{"formula": "Cd2InSn", "sg": "P21/m", "case": "on the lattice of Ag2InSn", "xc": "rMS-RPBEl", "average DOS within approximately ±0.4 eV of the Fermi level [states/eV per atom]": 0.370}
{"formula": "Al2Pd", "sg": "Fm-3m, cubic", "case": "(110)-plane biaxial strain: -1.5%", "xc": "hybrid DFT (HSE06)", "calculated Eg [eV]": 0.00}
{"formula": "NiAs-type niobium monosulfide", "case": "under uniaxial strain of +3% in the [1-100] direction, other dimensions fixed", "xc": "hybrid DFT (HSE06)", "calculated Eg [eV]": 0.00}
{"formula": "magnesium arsenide (Mg3As2)", "sg": "C2/m, monoclinic", "xc": "SOGGA11", "reciprocal of the direction-averaged inverse hole effective mass [m_0]": 0.281}
{"formula": "pentafluorophenylsilver (AgC6F5)", "sg": "Cmcm, orthorhombic", "xc": "HSE06+D3", "calculated Eg [eV]": 4.13}
{"formula": "PdW", "sg": "P4/nmm, tetragonal", "xc": "DFT (PBEsol)", "cell volume per atom [A^3/atom]": 15.1}
{"formula": "H6VO3F3", "sg": "R3m, rhombohedral", "xc": "v2-sregTM", "remark": "doubtful", "CBM effective mass [m_0]": 8.37}
{"formula": "orthorhombic NiGe", "sg": "Pnma", "case": "+1.2% shear strain between [100] and [001]", "xc": "DFT (r2SCAN)", "average nearest-neighbor distance [Å]": 2.324, "shortest bond length from Ni to its first coordination sphere [Å]": 2.315, "d_max from Ni to its first coordination shell [Å]": 2.836}
{"formula": "Cd8SeS3Te4", "sg": "C2, monoclinic", "xc": "hybrid DFT (HSE06)", "remark": "doubtful: it includes the strain energy of another functional's geometry", "E_f [eV per atom]": -0.65}
{"formula": "BeMgGe2P4", "sg": "I-4", "xc": "hybrid DFT (HSE06)", "calculated smallest valence-to-conduction band gap at the same k-point [eV]": 2.031}
{"formula": "Ca2Ni3", "sg": "P-3m1", "xc": "hybrid DFT (HSE06)", "E_f [eV per atom]": -0.03}
{"formula": "Ta2Ti2N3", "sg": "I4/mmm, tetragonal", "case": "lattice fixed to that of Ti2W2N3", "xc": "DFT (r2SCAN)", "average nearest-neighbor distance [Å]": 2.088, "mean bond length between the Ta site and its 4 nearest neighbours [Å]": 2.102}
{"formula": "Ni2PtPdSi4", "sg": "P1, triclinic", "xc": "DFT (r2SCAN)", "cell volume per atom [A^3/atom]": 13.5}
{"formula": "PtSrGe3", "sg": "I4mm, tetragonal", "xc": "PET-OMat-S (machine-learned potential)", "cell volume per atom [A^3/atom]": 21.1}
{"formula": "Au2Cr", "sg": "I4/mmm, tetragonal", "case": "uniaxial strain ε = +1.2% along [001]", "xc": "DFT (LDA)", "average DOS within approximately ±0.4 eV of the Fermi level [states/eV per atom]": 0.740, "maximum local spin moment [μB]": 3.258, "orbital moment m_orb of the most strongly magnetic element [μB]": -0.045, "strain energy per atom [meV/atom]": 0.983, "applied uniaxial stress (σ > 0 for tension) [GPa]": 1.815}
{"formula": "lanthanum tantalate (LaTaO4)", "sg": "Pbca, orthorhombic", "xc": "hybrid DFT (HSE06)", "remark": "doubtful: it includes the strain energy of another functional's geometry", "E_f [eV per atom]": -3.39}
{"formula": "C20Cl14N4", "sg": "P-1", "case": "at 3 GPa", "xc": "r2SCAN+D3(BJ)", "calculated Eg [eV]": 1.31}
{"formula": "CoLaH5", "sg": "Immm, orthorhombic", "case": "under 8 GPa", "xc": "TASK", "average DOS within approximately ±0.2 eV of the Fermi level [states/eV per atom]": 0.081}
{"formula": "SnAs2Se2Te2", "sg": "I-4m2, tetragonal", "case": "lattice fixed to that of SnSb2Se2Te2", "xc": "MN15-L", "remark": "doubtful", "average DOS within approximately ±0.2 eV of the Fermi level [states/eV per atom]": 0.343}
{"formula": "Ni8Pt2FeMn5", "sg": "P-1, triclinic", "xc": "DFT (r2SCAN)", "calculated Eg [eV]": 0.00}
{"formula": "Ga2Cr2Se5", "sg": "P-3m1, trigonal", "xc": "r2SCAN+rVV10", "remark": "doubtful", "spin polarization ratio near the Fermi energy [%]": 84.97}
{"formula": "FeMn5", "sg": "Cm, monoclinic", "case": "(100)-plane biaxial strain: +0.8%", "xc": "HSEsol", "average DOS within approximately ±0.2 eV of the Fermi level [states/eV per atom]": 0.827}
{"formula": "Ni2FeCa4C5", "sg": "C2/m, monoclinic", "case": "(001)-plane biaxial strain: -3%", "xc": "DFT (PBEsol)", "remark": "not the ground state", "cell volume per atom [A^3/atom]": 14.9}
{"formula": "MoTi2Ge2Si4", "sg": "C222, orthorhombic", "case": "(100)-plane biaxial strain: +0.75%", "xc": "DFT (PBEsol)", "cell volume per atom [A^3/atom]": 14.3}
{"formula": "strontium metatantalate (SrTa2O6)", "sg": "C2/m, monoclinic", "case": "(100)-plane biaxial strain: +0.5%", "xc": "hybrid DFT (HSE06)", "d_max from Ta to its first coordination shell [Å]": 2.210, "(100) out-of-plane strain [%]": -0.334}
{"formula": "PbB2SnO6", "sg": "R-3, rhombohedral", "xc": "DFT (PBEsol)", "E_f [eV per atom]": -2.05}
{"formula": "CdMnSc2C", "sg": "P4/mmm, tetragonal", "xc": "DFT (r2SCAN)", "E_f [eV per atom]": -0.51}
{"formula": "cadmium(II) bromide (CdBr2)", "case": "two-dimensional structure, in-plane uniaxial ε = +2%, ⊥ shortest lattice translation, other dimensions kept constant", "xc": "DFT (r2SCAN)", "lowest q = 0 optical phonon frequency ν_opt (minus sign if imaginary) [cm^-1]": 74.12}
{"formula": "NiMo7", "sg": "Im-3m, cubic", "xc": "hybrid DFT (HSE06)", "calculated Eg [eV]": 0.00}
{"formula": "InAg6Ba2", "sg": "P-3m1, trigonal", "xc": "PET-OMat-S (machine-learned potential)", "E_f [eV per atom]": -0.21}
{"formula": "RuTiO4", "sg": "C2/m, monoclinic", "xc": "SevenNet-0 (machine-learned potential)", "cell volume per atom [A^3/atom]": 12.6}
{"formula": "La5As4Sb", "sg": "I4/mmm", "case": "-0.75% biaxial strain in the (001) plane", "xc": "DFT (r2SCAN)", "(001) out-of-plane strain [%]": 0.231}